Fm-3m Ag(100) on I4/m Nb5Se4(110), fit 2 | r2SCAN+rVV10 | work of separation W_sep: 1.23 J m-2 | shortest interfacial contact distance: 2.80 Å | Φ(Ag) − Φ(Nb5Se4): 0.675 eV
B2AsP (I-42d) | r2SCAN+rVV10 | average volume per atom: 12.6 A^3/atom
PbSnxTi1−xO3 (x = 0.25)/PbZrxTi1−xO3 (x = 0.25) interface (substrate: BiScO3(001)) | a dielectric-dependent hybrid + SOC (remark: this method failed a lab check: barrier for electrons) | conduction band offset (PbZr0.25Ti0.75O3 relative to PbSn0.25Ti0.75O3): 0.0255 eV
cubic HfPdSn (110) with a cubic NdMg2 (110) overlayer | r2SCAN+rVV10 | shortest interfacial contact distance: 2.74 Å | interface dipole barrier: -1.05 eV